DFT results

Within r2SCAN+rVV10, the band of the Hf-N stretch of N bonded to two C and Hf (mixed with the rock of CH3 bonded to N; symmetric N-C stretch of CH3 bonded to N; the higher in wavenumber of 2 such; 2 modes per cell) at the reacting site after the step Al-O-H* + Hf(NMe2)4 → Al-O-Hf(NMe2)3* + HNMe2 (earlier: AlMe3 monomer binds at O-H and loses Me as CH4, then H2O replaces the grafted group's Me with OH, releasing CH4 (twice)) on (101)-oriented alpha-cristobalite SiO2 with 4.9 Q3 Si-OH surface sites per nm² (1.6 nm² cell) (remark: the product may have lower forms) is found to have a d_avg of the bonds involved in the stretching mode of 2.026 Å, a Cartesian IFC between the bonded atoms in the bond direction of 19.3 eV/Å² and a band composition (share of the assigned motion) of 46 %.